DFT results

Cu<sub>10</sub>Sn<sub>3</sub> (space group P6<sub>3</sub>/m), substitutional Au impurity at the Cu site (Au<sub>Cu</sub>) (site 2 of 4), substituted fraction x = 1/20 | SevenNet-l3i5 (machine-learned potential) | substitutional energy 0.11 eV
Zn2SiO4-V (space group Imma), Ga substituting for Zn (site 2 of 3), 1 in 8 | DFT-HSE06 (remark: doubtful: it includes the strain energy of another functional's geometry) | substitutional energy 1.88 eV
L21 AlCu<sub>2</sub>Ti, substitutional As impurity at the Al site (As<sub>Al</sub>), substituted fraction x = 1/8 | DFT-r2SCAN | substitutional energy 1.56 eV
Au<sub>4</sub>Ba<sub>2</sub>MgSi<sub>3</sub> (space group P-4m2), substitutional As impurity at the Si site (As<sub>Si</sub>) (4-fold site), substituted fraction x = 1/12 | SOGGA (remark: doubtful: it includes the strain energy of another functional's geometry) | substitutional energy -0.36 eV
MnPd<sub>3</sub>Pt<sub>4</sub> (space group C2/m), substitutional Cu impurity at the Pd site (Cu<sub>Pd</sub>) (next to 4 Mn and 8 Pt), substituted fraction x = 1/12 | SevenNet-0 (machine-learned potential) | substitutional energy 0.37 eV
AlLiPdZr (space group F-43m), substitutional Mg impurity at the Li site (Mg<sub>Li</sub>), substituted fraction x = 1/8 | DFT-r2SCAN | substitutional energy 0.96 eV
MnTa<sub>3</sub> (space group Pm-3n), substitutional Nb impurity at the Ta site (Nb<sub>Ta</sub>), substituted fraction x = 1/24 | DFT-PBEsol | substitutional energy 0.03 eV
SnGe5Te6 (space group Cm), Al substituting for Ge (site 4 of 5), 1 in 15 | MACE-MPA-0 (machine-learned potential) | substitutional energy -0.15 eV
BeCdSe<sub>2</sub> (space group Pmn2<sub>1</sub>), substitutional B impurity at the Be site (B<sub>Be</sub>), substituted fraction x = 1/8 | r2SCAN+D3(BJ)-ATM | substitutional energy 3.96 eV
chalcopyrite-type zinc germanium phosphide, substitutional Be impurity at the Ge site (Be<sub>Ge</sub>), substituted fraction x = 1/10 | DFT-r2SCAN | substitutional energy 1.12 eV
Al<sub>2</sub>As<sub>4</sub>Ba<sub>2</sub>Mg (space group P-1), substitutional Ag impurity at the Mg site (Ag<sub>Mg</sub>), substituted fraction x = 1/4 | DFT-PBEsol (remark: doubtful) | substitutional energy 1.59 eV
Ti3SnO8 (space group P2), N substituting for O (site 2 of 4), 1 in 32 | DFT-HSE06 | substitutional energy 5.14 eV
CaGe<sub>2</sub>PdPt (space group Cmme), substitutional As impurity at the Ge site (As<sub>Ge</sub>) (5-fold site), substituted fraction x = 1/12 | r2SCAN+SOC (remark: doubtful: it includes the strain energy of another functional's geometry) | substitutional energy -0.28 eV
IrNb<sub>2</sub>Si<sub>2</sub> (space group C2/m), substitutional Al impurity at the Si site (Al<sub>Si</sub>) (next to 1 Ir, 7 Nb and 1 Si), substituted fraction x = 1/12 | vdW-DF-C09 (remark: doubtful: it includes the strain energy of another functional's geometry) | substitutional energy 0.82 eV
wolframite-type indium niobate, substitutional P impurity at the In site (P<sub>In</sub>), substituted fraction x = 1/4 | vdW-DF-cx (remark: doubtful: it includes the strain energy of another functional's geometry) | substitutional energy 1.79 eV
B<sub>2</sub>Ca<sub>3</sub>Pd<sub>9</sub>Sn (space group P-3m1), substitutional Zr impurity at the Ca site (Zr<sub>Ca</sub>) (12-fold site), substituted fraction x = 1/6 | DFT-PBEsol | substitutional energy -0.25 eV
HfS<sub>6</sub>Zr<sub>2</sub> (space group R-3), substitutional Nb impurity at the Hf site (Nb<sub>Hf</sub>), substituted fraction x = 1/4 | r2SCAN+D3(BJ) (remark: doubtful) | substitutional energy 2.48 eV
ordered CdSe<sub>0.125</sub>Te<sub>0.875</sub> (space group P3m1), substitutional P impurity at the Te site (P<sub>Te</sub>) (site 1 of 7), substituted fraction x = 1/21 | DFT-r2SCAN | substitutional energy 1.76 eV
beta-B<sub>3</sub>Si, substitutional Sn impurity at the Si site (Sn<sub>Si</sub>) (site 2 of 2), substituted fraction x = 1/8 | DFT-HSE06 | substitutional energy 1.11 eV
Cu<sub>3</sub>TiZn<sub>4</sub> (space group P4/mmm), substitutional Fe impurity at the Cu site (Fe<sub>Cu</sub>) (site 3 of 3), substituted fraction x = 1/12 | DFT-r2SCAN (remark: doubtful) | substitutional energy 0.71 eV
C<sub>4</sub>Ta<sub>3</sub>Zr (space group Pmmm), substitutional Ti impurity at the Zr site (Ti<sub>Zr</sub>), substituted fraction x = 1/4 | DFT-HSE06 (remark: doubtful: it includes the strain energy of another functional's geometry) | substitutional energy -0.10 eV
Ca<sub>6</sub>PdSb<sub>2</sub> (space group P-62m), substitutional As impurity at the Sb site (As<sub>Sb</sub>), substituted fraction x = 1/6 | MACE-MPA-0 (machine-learned potential) | substitutional energy -0.12 eV
Cd<sub>2</sub>Se<sub>3</sub>Zn (space group P31m), substitutional As impurity at the Se site (As<sub>Se</sub>) (next to 3 Cd and 1 Zn), substituted fraction x = 1/18 | DFT (LDA) (remark: doubtful: it includes the strain energy of another functional's geometry) | substitutional energy 1.92 eV
Ti10Ga3As3 (space group P-62m), Nb substituting for Ti (next to 2 As, 3 Ga and 10 Ti), 1 in 20 | r2SCAN+rVV10 | substitutional energy 0.40 eV
HgSe<sub>3</sub>TeZn<sub>3</sub> (space group P3m1), substitutional Bi impurity at the Te site (Bi<sub>Te</sub>), substituted fraction x = 1/4 | DFT (LDA) (remark: doubtful: it includes the strain energy of another functional's geometry) | substitutional energy 0.79 eV
L12 TaCo3 (space group Pm-3m), Pd substituting for Ta, 1 in 8 | DFT-PBEsol | substitutional energy 2.88 eV
Sb<sub>2</sub>Se<sub>5</sub>Sn<sub>2</sub> (space group P-3m1), substitutional As impurity at the Sb site (As<sub>Sb</sub>), substituted fraction x = 1/8 | DFT (LDA) (remark: doubtful: it includes the strain energy of another functional's geometry) | substitutional energy 0.46 eV
Ba<sub>2</sub>O<sub>2</sub>SeTeZn<sub>2</sub> (space group P3m1), substitutional I impurity at the Se site (I<sub>Se</sub>), substituted fraction x = 1/4 | r2SCAN+D3(BJ) | substitutional energy 1.48 eV
Cr<sub>2</sub>O<sub>8</sub>RbSc (space group C2/m), substitutional F impurity at the O site (F<sub>O</sub>) (site 1 of 3), substituted fraction x = 1/24 | r2SCAN+rVV10 (remark: doubtful: it includes the strain energy of another functional's geometry) | substitutional energy -0.80 eV
AgAl<sub>6</sub>NiRu<sub>2</sub> (space group C2), substitutional Hg impurity at the Al site (Hg<sub>Al</sub>) (site 4 of 6), substituted fraction x = 1/18 | PET-OMat-S (machine-learned potential) | substitutional energy 1.79 eV
SiTa<sub>3</sub> (space group P1), substitutional Ti impurity at the Ta site (Ti<sub>Ta</sub>) (4-fold site), substituted fraction x = 1/24 | DFT-HSE06 (remark: doubtful: it includes the strain energy of another functional's geometry) | substitutional energy -0.22 eV
LiNbO3-type zinc metastannate (space group R3c), substitutional Au impurity at the Sn site (Au<sub>Sn</sub>), substituted fraction x = 1/8 | MACE-MPA-0 (machine-learned potential) | substitutional energy 6.15 eV